Simulation summary

Formula	Space group	Case	Functional	Remark	Substitution energy [eV]
YSc₅InN₇	R3m	Pb_Sc (site 2 of 5), 1 in 15	hybrid DFT (HSE06)	doubtful: it includes the strain energy of another functional's geometry	7.7
AlICl6	P21	Br substituting for I, 1 in 6	PET-OMat-S (machine-learned potential)	doubtful: it includes the strain energy of another functional's geometry	1.1